Simulation summary

1. stannite-type CuZn2GaSe4 (101): r²SCAN+rVV10 surface energy σ 0.66 J/m^2
2. ordered Mg0.2Hg0.4Cd0.4Te (No. 8), window: 120 400: r²SCAN dS/dΩ of the strongest Raman line within 120–400 cm⁻¹ 79.0 10⁻⁹ per cm and steradian, total Raman scattering efficiency in the 120–400 cm⁻¹ range (excluding LO modes) 699.8 10⁻⁹ per cm and steradian, area of the dominant Raman band in the 120–400 cm⁻¹ window normalised to the whole-spectrum area 4 %, frequency of the highest optical mode at q = 0 neglecting LO–TO splitting 248 cm-1